crystal; space group; system; theory; remark; energy measured from that of the Fmm2 ordering with an unlike-pair fraction of 57% [meV atom⁻¹]
Al8Pt2Rh3Ir3; Fmm2; Fmm2 chemical order, 43% hetero-pairs; MS1; doubtful: it includes the strain energy of another functional's geometry; -2.006